Simulation summary

Task: estimate the HSE06 on r²SCAN geometries result for an O atom (bonded to 3 Ga at 1.83 to 1.99 Å) in amorphous In-Ga-Zn oxide (In:Ga:Zn = 1:2:1) (defect-free, quenched sample 6) (remark: such values missed their lab check; a learned potential made the glass).
Answer: nuclear quadrupole coupling constant C_Q of ¹⁷O 5.92 MHz

Task: estimate the DFT-r2SCAN result for an O atom (bonded to 1 In and 2 Ga at 1.84 to 2.16 Å) in amorphous multicomponent oxide with In, Ga and Zn cations in a mole ratio of 2:3:1 (melt-quench model no. 6, without defects) (remark: such values missed their lab check; a learned potential made the glass).
Answer: nuclear quadrupole coupling constant C_Q of ¹⁷O 5.16 MHz and asymmetry ηQ of the quadrupole coupling tensor 0.24

Task: estimate the HSE06 on r²SCAN geometries result for an O atom (bonded to 2 Ga and 1 Zn; 3.72 Å from the defect) at an O vacancy (charge 0; the missing O was bonded to 1 In, 1 Ga and 2 Zn; nearest metals Ga at 1.7 Å, Zn at 2.0 Å, In at 2.4 Å, Zn at 2.5 Å and Ga at 3.2 Å) in amorphous multicomponent oxide with In, Ga and Zn cations in a mole ratio of 3:2:1 (remark: such values missed their lab check; a learned potential made the glass).
Answer: nuclear quadrupole coupling constant C_Q of ¹⁷O 5.66 MHz

Task: estimate the LAK on r²SCAN geometries result for an O atom (of a hydroxyl; neighbours Ga at 1.92 Å (which has 5 O), In at 2.12 Å (5 O); H at 0.968 Å; 0.97 Å from the defect) at an O vacancy holding two H (charge +2; as one H on metal and a hydroxyl; the missing O was bonded to 3 Ga; nearest metals Ga at 1.9 Å, Ga at 1.9 Å, Ga at 3.1 Å, Ga at 3.8 Å and Ga at 3.9 Å) in amorphous In-Ga mixed oxide with a molar In-to-Ga ratio of 1:5 (remark: such values missed their lab check; a learned potential made the glass; the sign means little, as η is near 1).
Answer: nuclear quadrupole coupling constant C_Q of ¹⁷O -6.11 MHz and asymmetry ηQ of the quadrupole coupling tensor 0.82

Task: estimate the DFT-r2SCAN result for an O atom (bonded to 2 In and 1 Ga; 2.59 Å from the defect) at an O vacancy with one H 4.3 Å away (charge -1; as H on metal; the missing O was bonded to 2 In and 1 Ga; the metals nearest to the vacant site are In at 1.8 Å, In at 2.0 Å, In at 2.2 Å, In at 2.3 Å and In at 3.8 Å) in amorphous In-Ga mixed oxide with a molar In-to-Ga ratio of 2:1 (remark: such values missed their lab check; a learned potential made the glass; it may ionize in a larger cell; metals trap two of the electrons, and in HSE06 such forms are almost never as stable as charge +1).
Answer: nuclear quadrupole coupling constant C_Q of ¹⁷O 5.07 MHz and asymmetry ηQ of the quadrupole coupling tensor 0.69

Q: What does DFT-r2SCAN give for an O atom (bonded to 3 In and 1 Zn; 3.74 Å from the defect) at an O vacancy (charge 0; the missing O was bonded to 4 In; nearest metals In at 1.7 Å, In at 2.4 Å, In at 2.5 Å, In at 2.8 Å and Zn at 3.7 Å) in amorphous In-Zn oxide (In:Zn = 2:1) (remark: such values missed their lab check; a learned potential made the glass; includes a lasting rearrangement of the glass)?
A: The nuclear quadrupole coupling constant C_Q of ¹⁷O is -2.01 MHz and the asymmetry ηQ of the quadrupole coupling tensor is 0.78.

Q: What does DFT-r2SCAN give for an O atom (bonded to 3 Ga; 3.14 Å from the defect) at an O vacancy with two H 2.7 and 4.2 Å away (charge +2; as one H on metal and a hydroxyl; the missing O was bonded to 3 Ga; the metals nearest to the vacant site are Ga at 2.0 Å, Ga at 2.1 Å, Ga at 2.4 Å, Ga at 2.8 Å and Ga at 3.4 Å) in amorphous Ga-Zn oxide (Ga:Zn = 5:1) (remark: such values missed their lab check; a learned potential made the glass)?
A: The nuclear quadrupole coupling constant C_Q of ¹⁷O is 4.39 MHz and the asymmetry ηQ of the quadrupole coupling tensor is 0.59.

Task: estimate the HSE06 on r²SCAN geometries result for an O atom (bonded to 2 Ga and 1 Zn at 1.82 to 2.01 Å) in amorphous Ga-Zn oxide (Ga:Zn = 1:1) (defect-free, quenched sample 3) (remark: such values missed their lab check; a learned potential made the glass).
Answer: nuclear quadrupole coupling constant C_Q of ¹⁷O 5.97 MHz

Task: estimate the DFT-r2SCAN result for an O atom (bonded to 2 Ga and 1 Zn; 2.69 Å from the defect) at interstitial H (charge -1; as H on metal; nearest metals Ga at 1.6 Å, Zn at 1.8 Å, Ga at 3.0 Å, Ga at 3.1 Å and Ga at 3.2 Å) in amorphous Ga-Zn mixed oxide with a molar Ga-to-Zn ratio of 2:1 (remark: such values missed their lab check; a learned potential made the glass; usually not the lowest form at this charge; includes a lasting rearrangement of the glass).
Answer: nuclear quadrupole coupling constant C_Q of ¹⁷O 4.98 MHz and asymmetry ηQ of the quadrupole coupling tensor 0.32

Task: estimate the DFT-r2SCAN result for an O atom (bonded to 2 Ga and 1 Zn; 2.61 Å from the defect) at interstitial H (charge -1; as H on metal; nearest metals Zn at 1.7 Å, Ga at 1.8 Å, Ga at 2.7 Å, Zn at 2.8 Å and Zn at 3.0 Å) in amorphous Ga-Zn oxide (Ga:Zn = 1:2) (remark: such values missed their lab check; a learned potential made the glass; usually not the lowest form at this charge; includes a lasting rearrangement of the glass).
Answer: nuclear quadrupole coupling constant C_Q of ¹⁷O 5.82 MHz and asymmetry ηQ of the quadrupole coupling tensor 0.60

Task: estimate the DFT-r2SCAN result for an O atom (bonded to 2 In and 1 Ga; 3.01 Å from the defect) at an O vacancy (charge +2; the missing O was bonded to 3 Ga; nearest metals Ga at 1.9 Å, Ga at 2.1 Å, Ga at 2.4 Å, Ga at 3.1 Å and In at 3.3 Å) in amorphous In-Ga mixed oxide with a molar In-to-Ga ratio of 1:2 (remark: such values missed their lab check; a learned potential made the glass).
Answer: nuclear quadrupole coupling constant C_Q of ¹⁷O 5.88 MHz and asymmetry ηQ of the quadrupole coupling tensor 0.37

Task: estimate the DFT-r2SCAN result for an O atom (bonded to 1 Ga and 3 Zn; 3.53 Å from the defect) at interstitial H (charge +1; as a hydroxyl; nearest metals Ga at 2.5 Å, In at 2.6 Å, In at 2.7 Å, Ga at 2.9 Å and Zn at 3.0 Å) in amorphous In-Ga-Zn oxide (In:Ga:Zn = 1:1:2) (remark: such values missed their lab check; a learned potential made the glass; the sign means little, as η is near 1).
Answer: nuclear quadrupole coupling constant C_Q of ¹⁷O -3.50 MHz and asymmetry ηQ of the quadrupole coupling tensor 0.98

Task: estimate the LAK on r²SCAN geometries result for an O atom (bonded to 3 In and 1 Zn; to 3 In without the defect; 2.66 Å from the defect) at interstitial H (charge -1; as H on metal; nearest metals In at 1.8 Å, In at 1.9 Å, In at 3.0 Å, In at 3.5 Å and Zn at 3.6 Å) in amorphous In-Zn mixed oxide with a molar In-to-Zn ratio of 5:1 (remark: such values missed their lab check; a learned potential made the glass; usually not the lowest form at this charge).
Answer: nuclear quadrupole coupling constant C_Q of ¹⁷O 2.80 MHz

Q: What does DFT-r2SCAN give for an O atom (bonded to 1 In and 2 Ga; 3.98 Å from the defect) at interstitial H (charge +1; as a hydroxyl; nearest metals Ga at 2.5 Å, In at 2.6 Å, In at 2.9 Å, Ga at 3.1 Å and Ga at 3.2 Å) in amorphous In-Ga mixed oxide with a molar In-to-Ga ratio of 1:1 (remark: such values missed their lab check; a learned potential made the glass)?
A: The nuclear quadrupole coupling constant C_Q of ¹⁷O is 6.62 MHz and the asymmetry ηQ of the quadrupole coupling tensor is 0.33.

Q: What does DFT-r2SCAN give for an O atom (bonded to 3 Ga; 3.96 Å from the defect) at interstitial H (charge -1; as a hydroxyl; nearest metals Ga at 2.2 Å, Ga at 2.7 Å, Ga at 2.7 Å, Ga at 2.8 Å and In at 3.0 Å) in amorphous multicomponent oxide with In, Ga and Zn cations in a mole ratio of 1:4:1 (remark: such values missed their lab check; a learned potential made the glass; metals trap two of the electrons, and in HSE06 such forms are almost never as stable as charge +1; includes a lasting rearrangement of the glass)?
A: The nuclear quadrupole coupling constant C_Q of ¹⁷O is 6.19 MHz and the asymmetry ηQ of the quadrupole coupling tensor is 0.19.

Q: What does DFT-r2SCAN give for an O atom (bonded to 3 In and 1 Zn at 1.98 to 2.24 Å) in amorphous In-Zn oxide (In:Zn = 1:1) (defect-free, quenched sample 6) (remark: such values missed their lab check; a learned potential made the glass)?
A: The nuclear quadrupole coupling constant C_Q of ¹⁷O is 2.46 MHz and the asymmetry ηQ of the quadrupole coupling tensor is 0.83.